GaBP2 in R3m / optB88-vdW / calculated direct band gap 1.411 eV
Ti2N2O in Cmc21, (010) surface, 6.0 Å film / PBEsol / nearest-neighbor distance averaged over all atoms 1.795 angstrom / separation of the film's two opposite outermost atomic planes 5.804 angstrom / minimum nearest-neighbour distance 1.750 angstrom
anti-CdI2-type Ta2C(10-10) surface, 5.4 Å thick film / LDA (remark: doubtful: it includes the strain energy of another functional's geometry) / E_surf 4.12 J/m^2
ordered BiOI0.5Br0.5 in Pmn21, orthorhombic / r2SCAN / mean I–neighbor distance (3 nearest neighbors) 3.291 angstrom